Calculated properties

rev-vdW-DF2 gives single Ti atom on suspended single-layer 1H-TaS2 with one V_S in the top face (at the transition state for passing through) a sheet deformation energy of 4.48 eV.
r2SCAN+rVV10 gives one Co atom on free-standing pristine monolayer WSe2 in the 1H phase, under 4% biaxial tension (at the transition state for passing through) a sheet deformation energy of 2.27 eV.